First-principles data

With DFT (r2SCAN), we obtain for the (131) surface of LaPtSi2 (Cmcm) an E_vac − EF of 3.77 eV.

Calculations on orthorhombic Ca₂Ga₃ (Cmcm) with DFT (r2SCAN) yield an E_form of -0.39 eV per atom.